Calculated properties

Compound; System; Functional; Remark; Isotropic component of the ¹⁷⁷Hf hyperfine tensor [MHz]; ¹⁷⁷Hf dipolar HFC A_dip (A∥ = A_iso + 2A_dip) [MHz]
m-HfO2; defect pair of Li at an interstitial site and an Y dopant on a Hf site, charge -1, spin 1/2, about C1 symmetry, nucleus: Hf with 7 O at 2.05 to 2.23 Å, 3.31 Å from the atom with the most spin; r2SCAN on HSE06 geometries; "hardly checked against measurements for such a metal; this charge is never the stable one; the orbital term is left out, and may be large; the isotropic part lacks core polarization"; 13.2; -0.84